[r²SCAN-D4//PBE0-D3(BJ)] gas-phase reaction GaMe2(NHiPr) → GaHMe2 + HN=CMe2 (remark: not checked against measurements): ΔH_rxn at 298 K = 129.1 kJ mol⁻¹